Calculated properties

MS-B86bl gives Al4MnPd5 in P4/mmm, tetragonal (remark: not the ground state) a spin polarisation in the vicinity of the Fermi level of -5.96 % and a largest single-site spin moment (m_max) of 4.123 μB.
HSE06 predicts that La2MnNi3Si4 in P-4m2, tetragonal (cell parameters taken from La2Ni3MnGe4) (remark: doubtful) has a spin polarisation in the vicinity of the Fermi level of -6.16 %.